We ran r2SCAN on MoW₆(1 0 0) surface (I4/mmm, no. 139) (d_slab = 4.7 Å) (remark: doubtful: the cells may differ in a second way, such as a distortion that only some of them made, so their differences needn't come from the stated change) and found that its surface energy σ is 4.3 J m⁻². We ran mBEEF on AlPd₂Sr(0 1 0) surface (Pmmn, no. 59) (d_slab = 10.3 Å) (remark: doubtful: it includes the strain energy of another functional's geometry) and found that its surface energy σ is 1.0 J m⁻². When alpha-PbO2-type SnO₂(1 1 0) surface (Pbcn, no. 60) (d_slab = 3.7 Å) is calculated with r2SCAN, the surface energy σ is 1.3 J m⁻². We ran HSEsol on InZn₂Sc₃(1 1 0) surface (P4/mmm, no. 123) (d_slab = 11.7 Å) (remark: doubtful: it includes the strain energy of another functional's geometry) and found that its surface energy σ is 1.4 J m⁻². We ran PBEsol on the (110) surface of Rb2MgCdF6 (Fm-3m) (6.0 Å film) and found that its surface energy σ is 0.8 J m⁻². When MgRbSb(1 0 0) surface (P4/nmm, no. 129) (d_slab = 7.3 Å) is calculated with PET-OMAD-S (machine-learned potential), the surface energy σ is 0.4 J m⁻². We ran MACE-MPA-0 (machine-learned potential) on RuTaTi₄(0 1 0) surface (C2/m, no. 12) (d_slab = 8.9 Å) and found that its surface energy σ is 1.9 J m⁻². We ran SevenNet-0 (machine-learned potential) on D011 Al₃Ni(0 0 1) surface (d_slab = 12.0 Å) and found that its surface energy σ is 0.7 J m⁻². When the (001) surface of Ni2SeTe2 (P-1) (9.9 Å film) is calculated with BLYP (remark: doubtful: it includes the strain energy of another functional's geometry), the surface energy σ is 0.0 J m⁻². We ran r2SCAN on AlMoSb(1 0 0) surface (I4mm, no. 107) (d_slab = 5.2 Å) and found that its surface energy σ is 1.7 J m⁻². We ran PBEsol on Ga₃RhCa(1 0 0) surface (I4mm, no. 107) (d_slab = 8.4 Å) and found that its surface energy σ is 1.0 J m⁻². When AlAg₂Sc₂(1 0 0) surface (Cmmm, no. 65) (d_slab = 8.8 Å) is calculated with r2SCAN, the surface energy σ is 1.4 J m⁻². We ran PBEsol on Ni₃La₂Ge(11-20) surface (P-6m2, no. 187) (d_slab = 6.1 Å) and found that its surface energy σ is 1.5 J m⁻². When La₄Mg₃Ge(1 1 0) surface (P4/mmm, no. 123) (d_slab = 11.1 Å) is calculated with HSE12s (remark: doubtful: it includes the strain energy of another functional's geometry), the surface energy σ is 0.8 J m⁻². We ran HSE06 on HgCd₃S₄(0 1 0) surface (Pmn2₁, no. 31) (d_slab = 14.3 Å) and found that its surface energy σ is 0.3 J m⁻². When the (11-20) surface of BaAg2 (P6/mmm) (9.6 Å film) is calculated with optB88-vdW (remark: doubtful: it includes the strain energy of another functional's geometry), the surface energy σ is 0.7 J m⁻².